We ran GGA-PBEsol on Ir_5 supported on CH3-passivated Si(111), every top-layer Si atom capped by a single CH3 (most stable structure located, not reacted with the substrate) (remark: the same calculation in r2SCAN+rVV10 missed its lab check; rests on an intact structure that is metastable against reacting with the surface) and found that its energy per atom relative to the bulk metal is 3.65 eV, its binding energy per atom against free atoms (positive if bound) is 4.72 eV and its energy to split into adsorbed clusters of 3 and 2 atoms is 5.64 eV.